Computed values

r2SCAN+rVV10 predicts that MnSb2Se4 (space group C2/m) has a nearest neighbours (Mn–Se) of 2.60 Å and a nearest neighbours (Sb–Se) of 2.62 Å.